Simulation summary

PbPt5Ge (space group P4/mmm, No. 123)
functional: linear response in PBEsol
λ: 0.09

Mo2AlLiO8 (space group P2, No. 3)
functional: r2SCAN
magnetic moment per atom: 0.00 Bohr magnetons per atom